Simulation summary

* MnCr<sub>2</sub>Se<sub>4</sub> [No. 227]: r²SCAN computed direct gap E<sub>g</sub>^dir 1.06 eV
* K<sub>4</sub>Ag<sub>3</sub>O<sub>4</sub> [No. 139]: r²SCAN computed band gap 0.00 eV
* nickel(III) oxide hydroxide [No. 36]: HSE net magnetization 0.00 μ_B/atom
* ordered Cs<sub>0.5</sub>Na<sub>0.5</sub>RuO<sub>3</sub> [No. 12]: r2SCAN+rVV10 E<sub>form</sub> -1.41 eV/atom
* Ta<sub>3</sub>Co<sub>2</sub>Ge<sub>3</sub>C [No. 193]: r²SCAN maximum local magnetic moment 0.85 μB, magnetic polarization J 0.00 T, modulus of the electron spin polarization P(E<sub>F</sub>) 0.0 %, energy change from FM to the most stable non-FM ordering -25 meV per magnetic atom
* Cs<sub>3</sub>Ag<sub>3</sub>Bi<sub>2</sub> [No. 166], gap: HSE06, wavelength: 589, thickness: 500: HSE06 (with PBE's spin-orbit coupling added) computed difference between the minimum direct and fundamental band gaps including spin–orbit coupling 0.34 eV
* Li<sub>7</sub>Si<sub>2</sub> [No. 164]: GGA-PBE atomic volume 14.7 Å³/atom
* KOsWO<sub>6</sub> [No. 74]: r2SCAN+rVV10 E<sub>form</sub> -1.88 eV/atom
* Ho<sub>3</sub>AlS<sub>6</sub> [No. 146]: r²SCAN E<sub>form</sub> -2.04 eV/atom
* TbIn6Al [Fm-3m]: r²SCAN calculated density 7.35 g/cm^3, energy above the convex hull of competing phases 118 meV atom⁻¹, density of states at the Fermi energy 0.51 per eV per atom
* NaEuW2O6 [Fm-3m]: r²SCAN calculated density 8.75 g/cm^3, energy above the convex hull of competing phases 101 meV atom⁻¹, cohesive energy (E<sub>coh</sub>) 6.06 eV/atom, density of states at the Fermi energy 0.27 per eV per atom
* RbKO [No. 216]: AFQMC on cohesion (against r2SCAN+rVV10) auxiliary-field quantum Monte Carlo correction to the cohesive energy -0.10 eV/atom